DFT results

| compound | symmetry | case | functional | remark | result |
|---|---|---|---|---|---|
| dried amorphous SiO2, with strained, exposed Si and 1.4 free OH per nm² | - | C atom (bonded to H and 2 C; C-C 1.37 to 1.44 Å) of intact adsorbed pyrrole, coverage 0.69 per nm² | r2SCAN ΔSCF on r2SCAN+rVV10 geometries | not checked against measurements; one small patch, and a learned potential made the glass; the surface is metastable, as it has a lower form | initial-state part of the C 1s shift (relative to C bonded to H and 2 C in gaseous pyrrole) 2.77 eV |
| GaN | - | Ru interstitial (Ru<sub>i</sub>), spin state with total moment 1 μB for defect charge +1 and 0 μB for defect charge 0, metastable form of the defect at charge 0 | DFT-r2SCAN | one charge is never the lowest (negative U); one charge would lose its carrier to a band; from an extrapolated curve; such values missed their lab check | E(q = 0, R<sub>eq</sub> of q = +1) − E(q = 0, R<sub>eq</sub> of q = 0) 1.02 eV; Huang–Rhys factor S for relaxation in charge state 0 from the geometry of charge state +1 54 |
| clean Si(001)-2×1 | - | reaction C2H2(g) → C2H2* (addition to dangling bonds; one C atom bonds to each site) at the two atoms of one dimer (bare Ge and bare Ge), 2.36 nm² cell | r2SCAN+rVV10 | this method missed its lab check on barriers | activation energy from the adsorbed state 0.21 eV; transition state energy with respect to the isolated reactants -0.40 eV; E<sub>a</sub>,rev 1.61 eV |
| gaseous GeMe3(dmae) | - | name: (2-dimethylaminoethoxy)trimethylgermane | ωB97M-V//ωB97X-D3(BJ) | - | contribution of nitrogen 2p atomic orbitals to the molecular orbital that loses an electron on vertical ionization 61 %; contribution of hydrogen 1s atomic orbitals to the molecular orbital that loses an electron on vertical ionization 20 %; contribution of carbon 2p atomic orbitals to the molecular orbital that loses an electron on vertical ionization 9 %; r.m.s. radius of the orbital that loses an electron on vertical ionisation 1.8 Å |
| gas-phase ion-pair formation e⁻ + AlBr3(NHMe2) → AlBr2(NHMe2)⁺ + Br⁻ + e⁻ | - | - | PBE0-D3(BJ)//ωB97X-D3(BJ) | not checked against measurements | 0 K thermochemical threshold energy 7.15 eV |
| fully H-covered 4H-SiC(0001) with one adatom on each top Si site | - | HfCl4 adsorbed, 0.98 nm² supercell, gas pressure 10 Pa | transition-state theory on optB88-vdW//r2SCAN+rVV10 | not checked against measurements; on the hexagonally stacked one of this polytype's two terraces | log10 of the equilibrium fractional coverage by the intact molecule at 250 °C, ignoring reactions -8.8 |
| HF<sub>2</sub>⁻ attack on a Si(OH)<sub>3</sub>-OSi(OH)<sub>3</sub> cluster representing SiO<sub>2</sub> with Si–O bond rupture in aqueous medium | - | plus 2 explicit H2O, etchant conc. 1 M, proceeding associatively | ωB97M-V/SMD//B3LYP-D4 | this method missed its lab check; the change with temperature is unreliable | Gibbs energy of activation at 80 °C taken as the largest increase from the reactants or any preceding minimum 43.9 kJ/mol; log10 of the Eyring rate constant per bond (s⁻¹) at 80 °C and 1 M etchant 6.4 |
| the gas-phase dissociative electron attachment e⁻ + AlH(NEt2) → Al(NEt2) + H⁻ | - | - | CCSD(T)//ωB97X-D3(BJ) | not checked against measurements | 0 K thermochemical threshold energy 1.05 eV |
| monoclinic HfO<sub>2</sub> | #14 | H–Al defect pair (H<sub>i</sub>–Al<sub>Hf</sub>), charge -1, spin 1/2, about C1 symmetry, nucleus: Hf with 7 O at 2.07 to 2.23 Å, 3.26 Å from the atom with the most spin | PBEsol on HSE06 geometries | hardly checked against measurements for such a metal; this charge is never the stable one; the orbital term is left out, and may be large; the isotropic part lacks core polarization | ¹⁷⁷Hf Fermi contact hyperfine interaction -10.2 MHz; ¹⁷⁷Hf anisotropic hyperfine parameter b (A∥ = a + 2b) 4.84 MHz |
| InGaZnO4 (R3m) with H on 6.25% of the O sites (3.1×10²¹ cm⁻³) | - | crystal with Ga and Zn in separate layers, periodic array of neutral dopants, site beside 1 Ga and 3 Zn, at the undoped r2SCAN lattice, no spin-orbit coupling | LAK on r2SCAN geometries | the same calculation in HSE06 missed its lab check | calculated doping-induced band gap change between the host-like band edges 0.651 eV |
| Pd<sub>2</sub>Be | #139 | - | r2SCAN + SOC | not checked against measurements | areal ballistic conductance for transport normal to the (001) plane 0.751 ×10¹⁵ S/m²; areal ballistic conductance for transport normal to the (100) plane 0.849 ×10¹⁵ S/m²; areal ballistic conductance for transport normal to the (110) plane 0.842 ×10¹⁵ S/m²; areal ballistic conductance for transport normal to the (101) plane 0.826 ×10¹⁵ S/m²; areal ballistic conductance for transport normal to the (111) plane 0.845 ×10¹⁵ S/m²; ballistic conductance per area, mean over all planes 0.820 ×10¹⁵ S/m² |
| N substituting for B in free-standing single-layer h-BN | - | - | dielectric-dependent range-separated hybrid r2SCAN | such values missed their lab check | charge-state transition level (0/+1) referenced to the VBM 2.51 eV; Fermi-level position of the +1/0 charge-state transition, with the vacuum level as zero -5.34 eV; acceptor ionization energy (-1/0) 6.92 eV; Fermi-level position of the 0/-1 charge-state transition, with the vacuum level as zero -0.93 eV |
| the gas-phase dissociative electron attachment e⁻ + Ga(MeCp)Me → Ga(MeCp) + CH3⁻ | - | - | r2SCAN-D4//ωB97X-D3(BJ) | not checked against measurements | 0 K thermochemical threshold energy 0.43 eV |
| reaction RhCp(CO)2(g) → Rh(s) + 5/2 C2H2(g) + 2 CO(g) | - | - | optB88-vdW//rev-vdW-DF2 | this method missed its lab check, putting depositions too far uphill | reaction energy (electronic) 6.37 eV; free energy change of the reaction at 200 °C, 1 bar of each gas 3.45 eV; free energy change of the reaction at 300 °C, 1 bar of each gas 2.91 eV; free energy change of the reaction at 400 °C, 1 bar of each gas 2.36 eV |
| gaseous Hf(O)H⁻ | - | singlet, anion of: hydridooxohafnium | ωB97X-D3(BJ) | - | mode 1 harmonic frequency (3 modes sorted low to high) 470 1/cm; mode 2 harmonic frequency (3 modes sorted low to high) 903 1/cm; mode 3 harmonic frequency (3 modes sorted low to high) 1438 1/cm |
| dissociative electron capture by gaseous TaF<sub>3</sub>(OH) to form the TaF<sub>3</sub>⁻ anion and neutral OH | - | - | PBE0-D3(BJ)//ωB97X-D3(BJ) | not checked against measurements | 0 K thermochemical threshold energy 4.00 eV |
| perovskite BaTiO3 with 1 Ba for Ti and 1 O vacancy in 8 formula units | - | lowest arrangement found, stress-free, space group Cm, pseudocubic axes a ≤ b ≤ c | PBEsol on r2SCAN+rVV10 geometries | not checked against measurements | avg. O Born effective charge (BEC, aa component) -2.65 e; mean Born effective charge Z*<sub>bb</sub> of O -2.65 e; average dynamical effective charge of oxygen in the c direction -2.41 e |
| gas-phase reaction Rh(Me-amd)(CO)2 → Rh(CO)2 + Me-amd | - | Me-amd: N,N'-dimethylacetamidinato | a collision-limit estimate on r2SCAN-D4//PBE0-D3(BJ) | not checked against measurements | upper-bound log10 k(p→∞) at 200 °C, with k in s⁻¹ -20.4; upper-bound log10 k(p→∞) at 300 °C, with k in s⁻¹ -13.3; upper-bound log10 k(p→∞) at 400 °C, with k in s⁻¹ -8.3 |
| gas-phase dissociation HfBr(NMe2)3⁺ → HfBr(NMe2)2 + NMe2⁺ | - | - | ωB97M-V//ωB97X-D3(BJ) | not checked against measurements; a ground state's spin is unsure; the ion is taken intact, though it has a lower isomer | ΔE of dissociation at 0 K 5.58 eV |
| ZnSe | - | W interstitial (W<sub>i</sub>) | r2SCAN with HSE06 band edges | a lower state may be missing; a further charge may be stable | highest stable charge state 3 e; lowest charge state that is stable 0.00 e |
| RuAl (210) | #221 | outer planes as cut: Ru/Al/Ru/Al at depths of 0.0/0.7/1.3/2.0 Å | r2SCAN+rVV10//rev-vdW-DF2 | not checked against measurements | surface energy per unit area (at mid-range chemical potentials) 3.4 J/m2 |
| perovskite SrTiO3 with 6 La for Sr and 6 Al for Ti in 8 formula units | - | one quasi-random cell, stress-free | HSE06 on r2SCAN+rVV10 geometries | not checked against measurements | energy with respect to 0.25 SrTiO<sub>3</sub> + 0.75 LaAlO<sub>3</sub> in their perovskite phases 44.9 meV per formula unit |
| Ru self-adatom on Ru(0001) with 25 at.% Ga in the outermost layer | - | - | transition-state theory on RPBE with PBEsol's prefactor | not checked against measurements; functionals disagree on its spin; the added element's arrangement is assumed | k<sub>hop</sub> per path along the easiest direction (T = 25 °C) 1.5 s⁻¹; k<sub>hop</sub> per path along the easiest direction (T = 100 °C) 450 s⁻¹; k<sub>hop</sub> per path along the easiest direction (T = 250 °C) 300000 s⁻¹; k<sub>hop</sub> per path along the easiest direction (T = 400 °C) 1.1e+07 s⁻¹ |
| amorphous Al<sub>2</sub>O<sub>3</sub> with 7.2 OH/nm² | - | inhibitor layer of 1,2,4-triazole (bound by triazole + OH* → C2H2N3* + H2O), 1.11 nm² periodic slab model | rev-vdW-DF2//r2SCAN+rVV10 | r2SCAN+rVV10 missed its lab check on layers' densities and losses; another form might fill its gaps; one patch of a glass that a learned potential made; sensitive to the site; some protons have moved; the slab has a lower form | areal density at saturation (limit: no sites left, or further molecules bound more than 0.6 eV less strongly than the first) 2.7 molecules per nm² |